PdSb2 (Pnnm, #58) by PET-MAD-S 1.6 (machine-learned potential) → shear modulus (Hill average) 31.13 GPa, Young's modulus (Hill average) 82.78 GPa, Poisson's ratio (Hill average) 0.330, longitudinal speed of sound in a polycrystal 3.895 km/s, transverse speed of sound in a polycrystal 1.963 km/s, elastic Debye temperature 227.3 K
CuGa4AlTe8 (P-42m) by PET-OMat-S (machine-learned potential) → shear modulus (Hill average) 17.82 GPa, Young's modulus (Hill average) 44.39 GPa, elastic constant C11 44.52 GPa, elastic constant C12 22.98 GPa, elastic constant C13 20.81 GPa, elastic constant C33 43.30 GPa
W3NbCN3 (P3m1, #156) by PET-OMat-S (machine-learned potential) → shear modulus (Hill average) 163.2 GPa, Young's modulus (Hill average) 422.8 GPa, elastic constant C11 604.2 GPa, elastic constant C12 196.8 GPa, elastic constant C13 209.9 GPa, elastic constant C33 657.3 GPa
Pt2Zr2Ca (I4/mmm, #139) by PET-OMat-S (machine-learned potential) → shear modulus (Hill average) 33.10 GPa, Young's modulus (Hill average) 89.68 GPa, elastic constant C11 153.2 GPa, elastic constant C12 77.25 GPa, elastic constant C13 80.22 GPa, elastic constant C33 143.7 GPa
KLuIn2Br6 (R3) by PET-OMat-S (machine-learned potential) → shear modulus (Hill average) 3.22 GPa, Young's modulus (Hill average) 8.84 GPa, elastic constant C11 18.31 GPa, elastic constant C12 13.60 GPa, elastic constant C13 8.82 GPa, elastic constant C33 11.95 GPa
BiFrN2 (Fd-3m, #227) by PET-MAD-S 1.6 (machine-learned potential) → shear modulus (Hill average) 11.13 GPa, Young's modulus (Hill average) 30.93 GPa, elastic constant C11 49.17 GPa, elastic constant C12 45.28 GPa, elastic constant C44 28.44 GPa, Poisson's ratio (Hill average) 0.389
Ti4Ni3PtGe4 (P-43m) by PET-OMAD-S (machine-learned potential) → shear modulus (Hill average) 77.76 GPa, Young's modulus (Hill average) 198.3 GPa, highest zone-centre vibration of the computed cell 313.2 cm⁻¹, energy of mixing from TiPtGe and TiNiGe in the F-43m structure 15.62 meV/atom, Poisson's ratio (Hill average) 0.275, longitudinal speed of sound in a polycrystal 5.703 km/s
Bi3O4Br (P4/mmm, #123) by LDA → shear modulus (Hill average) 38.70 GPa, Young's modulus (Hill average) 99.23 GPa, elastic constant C11 160.1 GPa, elastic constant C12 92.00 GPa, elastic constant C13 38.97 GPa